DFT results

crystal  space group  functional  result
BiMnAsO₆  P312, no. 149  r2SCAN+U  crystallographic density Dx 6.82 g/cm3; energy relative to competing phases -6 meV per atom
LiS·H₂O  Immm, no. 71  r2SCAN meta-GGA  crystallographic density Dx 1.19 g/cm3; energy relative to competing phases 48 meV per atom; E_coh 3.44 eV per atom